Simulation summary

Task: estimate the r2SCAN result for Ti in P63/mmc (in shear on (0001) along [1-100], other stresses relaxed) (remark: in r2SCAN the structure is unstable, or nearly so, even before it's strained).
Answer: distance between the Ti-Ti neighbours that the load stretches most (at 0% shear strain) 2.872 Å, distance between the Ti-Ti neighbours that the load stretches most (at 1.4% shear strain) 2.892 Å, distance between the Ti-Ti neighbours that the load stretches most (at 3.5% shear strain) 2.922 Å, distance between the Ti-Ti neighbours that the load stretches most (at 7% shear strain) 2.973 Å, distance between the Ti-Ti neighbours that the load stretches most (at 10.5% shear strain) 3.026 Å and distance between the Ti-Ti neighbours that the load stretches most (at 14% shear strain) 3.079 Å